* Na$_{4}$Zn$_{2}$TiSnS$_{2}$Se$_{6}$ in Cm, no. 8: HSE06 enthalpy of mixing ΔH$_{mix}$ from the Cm end members Na$_{2}$ZnSnSSe$_{3}$ and Na$_{2}$ZnTiSSe$_{3}$ 0.551 meV per atom